zinc cyanamide (space group I-42d, tetragonal); r2SCAN; degree of elongation of the equilibrium particle shape 2.83; flatness of the equilibrium crystal habit 1; fraction of the Wulff shape covered by the predominant {hkl} family 66 %; mean surface energy of the equilibrium morphology 0.55 J/m^2; formation energy of a 5-nanometer particle -0.078 eV atom⁻¹; Wulff crystal sphericity 0.78
Sb3AsTe3 (space group R-3m, rhombohedral); r2SCAN+D4; degree of elongation of the equilibrium particle shape 1; flatness of the equilibrium crystal habit 2.63; fraction of the Wulff shape covered by the predominant {hkl} family 50 %; mean surface energy of the equilibrium morphology 0.25 J/m^2; formation energy of a 5-nanometer particle 0.004 eV atom⁻¹; Wulff crystal sphericity 0.79